Calculated properties

Compound	System	Method	Remark	Result
CH2F2 adsorbed on amorphous HfO2 with 6.7 OH per nm²	coverage 0.84 per nm², intact	r2SCAN+rVV10	not checked against measurements; one small patch, and a learned potential made the glass	adsorption energy (negative if bound) -0.68 eV
benzotriazole adsorbed on bare Cu(111)	coverage 1.14 per nm², intact	r2SCAN+rVV10	this method missed its lab check	adsorption energy (negative if bound) -1.11 eV
TMA on Si(110) terminated by one H per top-layer Si atom	coverage 0.80 per nm², intact	r2SCAN+rVV10	not checked against measurements; counts from the monomer, though the vapour can be largely dimers	adsorption energy (negative if bound) -0.45 eV
acetic acid adsorbed on β-Si3N4(0001) with 6.0 OH and 6.0 NH per nm²	coverage 0.67 per nm², intact	rev-vdW-DF2//r2SCAN+rVV10	not checked against measurements; the surface is metastable, as it has a lower form	adsorption energy (negative if bound) -0.73 eV
MoOF4* on B-precovered Mo(110), 23.2 B nm⁻²	1.12 nm² cell	RPBE//rev-vdW-DF2	the same calculation in rev-vdW-DF2 missed its lab check on clean surfaces	adsorption energy (negative if bound) 0.19 eV
CF4 adsorbed on amorphous Al2O3 with 7.2 F per nm²	coverage 0.90 per nm², intact	RPBE-D3//r2SCAN+rVV10	not checked against measurements; one small patch, and a learned potential made the glass; the surface is metastable, as it has a lower form	adsorption energy (negative if bound) -0.17 eV
Ge(OMe)4 adsorbed on α-cristobalite SiO2(101) with 4.9 single silanols per nm²	coverage 0.61 per nm², intact	RPBE-D3//r2SCAN+rVV10	the same calculation in r2SCAN+rVV10 missed its lab check	adsorption energy (negative if bound) -0.94 eV
CH2CHOH(ads) on Ir(111)	-	RPBE//rev-vdW-DF2	the same calculation in rev-vdW-DF2 missed its lab check	adsorption energy (negative if bound) -0.44 eV; formation energy (against CH4(g), H2O(g) and H2(g)) 2.72 eV
BF3 adsorbed on hydroxylated rutile SnO2(110), with 4.7 terminal OH and 4.7 bridging OH per nm²	coverage 0.78 per nm², intact	RPBE-D3//r2SCAN+rVV10	not checked against measurements; depends on the slab's thickness; a bond of the surface opens	adsorption energy (negative if bound) -0.81 eV
H2S on hydroxyl-covered monoclinic ZrO2 (-111) with μ1-OH, bridging OH and H2O densities of 2.3, 2.3 and 2.3 nm⁻², respectively	coverage 0.75 per nm², intact	ωB97M-V//r2SCAN+rVV10	not checked against measurements	adsorption energy (negative if bound) -0.66 eV
AlMe2(OiPr) adsorbed on a free monolayer of h-BN	coverage 0.74 per nm², intact	r2SCAN+rVV10	not checked against measurements; counts from the monomer, though the vapour can be largely dimers	adsorption energy (negative if bound) -0.67 eV
PH3(ads) on Ru(0001)	-	optB88-vdW//rev-vdW-DF2	the same calculation in rev-vdW-DF2 missed its lab check; some starts fell apart, so it may be short-lived	adsorption energy (negative if bound) -1.61 eV
methanol adsorbed on clean Co(0001)	coverage 1.19 per nm², intact	RPBE	the same calculation in r2SCAN+rVV10 missed its lab check	adsorption energy (negative if bound) -0.07 eV
CO_ad on the Si termination of tetragonal MoSi2(112) already bearing Cl adatoms at an areal density of 2.4 nm⁻²	1.65 nm² cell	r2SCAN+rVV10//rev-vdW-DF2	the same calculation in rev-vdW-DF2 missed its lab check on clean surfaces	adsorption energy (negative if bound) -1.13 eV
C2H2* on B-precovered Rh(111), 23.8 B nm⁻²	1.01 nm² cell	RPBE//rev-vdW-DF2	the same calculation in rev-vdW-DF2 missed its lab check on clean surfaces; the surface itself rearranges; the layer rearranges into a lower form than its reference; the layer has a lower arrangement that the search missed	adsorption energy (negative if bound) -2.87 eV; change in adsorption energy from the clean surface (positive if weaker) -0.78 eV
AlCl3 on the clean Ta-terminated (0001) surface of θ-TaN	coverage 1.12 per nm², intact	RPA@PBEsol//r2SCAN+rVV10	not checked against measurements; counts from the monomer, though the vapour can be largely dimers; the surface is metastable, as it has a lower form; at best metastable, as a reacted form is lower in r2SCAN+rVV10	adsorption energy (negative if bound) -2.38 eV
InCl3 on the unhydroxylated clean wz-ZnO(10-10) surface	coverage 0.75 per nm², intact	RPBE-D3//r2SCAN+rVV10	not checked against measurements; counts from the monomer, though the vapour can be largely dimers	adsorption energy (negative if bound) -3.07 eV
hexafluorobutadiene adsorbed on bare anatase TiO2(101)	coverage 0.86 per nm², intact	RPBE-D3//r2SCAN+rVV10	not checked against measurements; at best metastable, as a reacted form is lower in r2SCAN+rVV10	adsorption energy (negative if bound) -0.41 eV
Ru(acac)3 adsorbed on Al-terminated RuAl(100)	acac: acetylacetonate	r2SCAN+rVV10//rev-vdW-DF2	the same calculation in rev-vdW-DF2 missed its lab check	adsorption energy (negative if bound) -3.42 eV; formation energy (against Ru(s), CH4(g), H2O(g) and H2(g)) 15.49 eV
atomic F adsorbed on Si-terminated IrSi(011) (axes b < a < c) precovered with 5.7 F per nm²	1.57 nm² cell	r2SCAN+rVV10//rev-vdW-DF2	the same calculation in rev-vdW-DF2 missed its lab check on clean surfaces; the surface itself rearranges; an adsorbed state may be short-lived	adsorption energy (negative if bound) -4.10 eV; change in adsorption energy from the clean surface (positive if weaker) 1.39 eV
RuCp2 adsorbed on Si0.5Ge0.5(100), with OH on each dimer's Si and H on its Ge, on alternate sides of the row	coverage 0.82 per nm², intact	r2SCAN+rVV10	not checked against measurements; one random arrangement of the alloy	adsorption energy (negative if bound) -0.85 eV
Ru(EtCp)2 adsorbed on a free monolayer of MoS2	coverage 0.72 per nm², intact	rev-vdW-DF2//r2SCAN+rVV10	not checked against measurements	adsorption energy (negative if bound) -0.71 eV
H2O adsorbate on TaSi2(10-12), Si-terminated	-	r2SCAN+rVV10//rev-vdW-DF2	the same calculation in rev-vdW-DF2 missed its lab check	adsorption energy (negative if bound) -0.53 eV
atomic O adsorbed on bare NiSi(010), in the setting Pnma, whose b is the shortest axis	coverage 0.89 per nm²	vdW-DF2	not checked against measurements; may include a relaxation of the slab itself; the thin slab distorts; the surface is metastable, as it has a lower form; a bond of the surface opens	adsorption energy (negative if bound) -6.37 eV; adsorption energy (against half a free O2 molecule) -3.67 eV